Calculated properties

Task: estimate the HSE result for monoclinic B2O5Th in P2_1/c.
Answer: magnetic moment 0.00 μB per atom

Task: estimate the r2SCAN+rVV10 result for a (111)-oriented cubic HfO8Th3 surface in Pm-3m (remark: the crystal distorts in a learned potential).
Answer: semilocal IP 6.31 eV and electron affinity (semilocal DFT) 2.60 eV

Task: estimate the r²SCAN result for orthorhombic CMn2 in Pnnm.
Answer: bulk modulus B 141 GPa

Task: estimate the HSE result for orthorhombic Cd2MgSe3 in Cmc2_1.
Answer: calculated smallest direct gap 2.28 eV